Simulation summary

At the PBEsol level, Hf2Nb2CN3 in P4/mmm, tetragonal shows a density of states within about 0.4 eV of the Fermi level of 0.401 states/eV per atom.
At the HSE06 level, Nb4IrPd3Si4 in Pm, monoclinic shows a density of states within about 0.4 eV of the Fermi level of 0.383 states/eV per atom.
At the WC level, Ni substituting for Ir (next to 12 Ir) in RuIr in P-6m2 (25% Ni) (remark: doubtful: the average over energy may be far from the value at the Fermi level itself, and can even change the other way) shows a density of states within about 0.4 eV of the Fermi level of 0.998 states/eV per atom.
According to r²SCAN, a neutral Rh vacancy defect (Vac_Rh) (site 1 of 2) in Sc4FeRh3 in I4/mmm, tetragonal (supercell of 32 atoms) has a density of states within about 0.4 eV of the Fermi level of 0.486 states/eV per atom.
At the PBEsol level, a neutral Ge vacancy defect (Vac_Ge) (4-fold site) in LaIr2Ge2 in P4/nmm, tetragonal (supercell of 30 atoms) shows a density of states within about 0.4 eV of the Fermi level of 0.555 states/eV per atom.
At the r²SCAN+SOC level, neutral interstitial He (He_i) in LaAgCuZn3 in P-6m2, hexagonal (supercell of 36 atoms) shows a density of states within about 0.4 eV of the Fermi level of 0.424 states/eV per atom.
According to r²SCAN, a neutral Ga self-interstitial (Ga_i) in Ca2ZnGa6 in C2/m, monoclinic (supercell of 36 atoms) has a density of states within about 0.4 eV of the Fermi level of 0.287 states/eV per atom.
At the GAM level, Ag6SnSb in Pmm2, orthorhombic shows a density of states within about 0.4 eV of the Fermi level of 0.256 states/eV per atom.
At the mBEEF level, Pd on the Al site (Pd_Al) (6-fold site) in δ-Al3Ni2 (1/18 substitution) shows a density of states within about 0.4 eV of the Fermi level of 0.365 states/eV per atom.
At the r²SCAN+rVV10 level, a Nb substitutional (Nb_Fe) in hcp Fe in P6_3/mmc, hexagonal (1/36 substitution) shows a density of states within about 0.4 eV of the Fermi level of 0.978 states/eV per atom, a spin polarisation near the Fermi level of -68.00 %, a net spin moment of the cell of 94.69 μB and a largest spin moment on one atom of 2.902 μB.
At the HSE12 level, Mg5Ni in P-62m, hexagonal shows a density of states within about 0.4 eV of the Fermi level of 0.305 states/eV per atom.
According to LDA, Ge on the Si site (Ge_Si) in Heusler Co2FeSi (1/8 substitution) has a density of states within about 0.4 eV of the Fermi level of 1.265 states/eV per atom, a spin polarisation near the Fermi level of -65.58 %, a net spin moment of the cell of 39.56 μB and a largest spin moment on one atom of 2.588 μB.